Simulation summary

According to r2SCAN+rVV10, Pmc21 AlGaN2(010) [wurtzite (10-10)] covered by Cmcm YGe(001) has a shortest nearest-neighbour distance across the interface of 2.27 angstrom and an interface dipole of -1.02 eV. According to r2SCAN+rVV10, Fm-3m K2PtCl6(111) covered by Fm-3m Au(111) has a shortest nearest-neighbour distance across the interface of 2.76 angstrom and an interface dipole of 0.193 eV. According to r2SCAN+rVV10, Pn-3m SiC2N4(110) covered by C2/c SrAl4O7(001) has a shortest nearest-neighbour distance across the interface of 1.62 angstrom. At the r2SCAN+rVV10 level, Fm-3m Li2Te(111) covered by P-3m1 PtSe2(0001) shows a shortest nearest-neighbour distance across the interface of 2.67 angstrom and an interface dipole of 0.678 eV. At the r2SCAN+rVV10 level, Fm-3m Co2FeAl(110) on Pnma SrHfO3(001), fit 2 shows a shortest nearest-neighbour distance across the interface of 1.91 angstrom and an interface dipole of 1.57 eV. According to r2SCAN+rVV10, F-43m GaSb(110) covered by Im-3m Ta(110) has a shortest nearest-neighbour distance across the interface of 2.64 angstrom and an interface dipole of 0.687 eV. At the r2SCAN+rVV10 level, P63/mmc BN(0001) covered by Pm-3m HoRh(111) shows a shortest nearest-neighbour distance across the interface of 2.28 angstrom and an interface dipole of 0.867 eV. At the r2SCAN+rVV10 level, Pm-3m CsBr(110) covered by P63/mmc Ti(0001) shows a shortest nearest-neighbour distance across the interface of 2.78 angstrom and an interface dipole of 3.54 eV. According to r2SCAN+rVV10, Fm-3m NaI(100) covered by Fm-3m Au(111), coincidence cell 2 has a shortest nearest-neighbour distance across the interface of 3.10 angstrom and an interface dipole of 0.986 eV. At the r2SCAN+rVV10 level, P42/mnm MgF2(100) covered by Fm-3m ZrN(100) shows a shortest nearest-neighbour distance across the interface of 2.28 angstrom and an interface dipole of -1.34 eV. At the r2SCAN+rVV10 level, Fm-3m ZrO2(110) covered by P-62m TaN(10-11) shows a shortest nearest-neighbour distance across the interface of 1.90 angstrom and an interface dipole of 1.42 eV. According to r2SCAN+rVV10, Pmmn Cu3Al(001) on Pna21 MgSiN2(120) has a shortest nearest-neighbour distance across the interface of 1.82 angstrom and an interface dipole of 0.0567 eV. According to r2SCAN+rVV10, P-43m Cu3TaS4(110) covered by P-3m1 Ag2F(10-10) has a shortest nearest-neighbour distance across the interface of 1.93 angstrom and an interface dipole of 0.908 eV. At the r2SCAN+rVV10 level, I4/mmm In(110) on P21/c HfO2(11-1), fit 2 shows a shortest nearest-neighbour distance across the interface of 2.18 angstrom and an interface dipole of 0.0486 eV. At the r2SCAN+rVV10 level, Pnma TlF3(010) covered by Fm-3m Au(100) shows a shortest nearest-neighbour distance across the interface of 2.34 angstrom and an interface dipole of -2.14 eV. At the r2SCAN+rVV10 level, P-3c1 Mg4Nb2O9(0001) covered by I4/mmm In(101) shows a shortest nearest-neighbour distance across the interface of 2.38 angstrom and an interface dipole of 0.886 eV. At the r2SCAN+rVV10 level, I-42d CuAlTe2(001) covered by Pm-3m Fe4N(100) shows a shortest nearest-neighbour distance across the interface of 2.45 angstrom and an interface dipole of -1.33 eV. According to r2SCAN+rVV10, R-3m CuAlO2(01-12) covered by Im-3m Fe(100) has a shortest nearest-neighbour distance across the interface of 2.00 angstrom and an interface dipole of 0.352 eV. At the r2SCAN+rVV10 level, R-3 NiTiO3(0001) covered by I4/mmm In(101) shows a shortest nearest-neighbour distance across the interface of 2.25 angstrom and an interface dipole of -0.203 eV. At the r2SCAN+rVV10 level, Pnma Mg2SiO4(100) covered by Fm-3m TiC(100) shows a shortest nearest-neighbour distance across the interface of 2.16 angstrom and an interface dipole of 1.18 eV. At the r2SCAN+rVV10 level, Fddd Ag2SO4(001) covered by P63/mmc Ti(0001) shows a shortest nearest-neighbour distance across the interface of 2.16 angstrom and an interface dipole of 0.182 eV. According to r2SCAN+rVV10, Cmc21 SrBi2Ta2O9(100) covered by Fm-3m CaF2(110) has a shortest nearest-neighbour distance across the interface of 2.25 angstrom. According to r2SCAN+rVV10, I4/mmm SnF4(001) covered by Fddd TiSi2(001) has a shortest nearest-neighbour distance across the interface of 1.73 angstrom and an interface dipole of -3.34 eV. At the r2SCAN+rVV10 level, R-3m SrSn2As2(0001) on R-3 BaSnF6(11-20) shows a shortest nearest-neighbour distance across the interface of 3.02 angstrom and an interface dipole of -0.100 eV.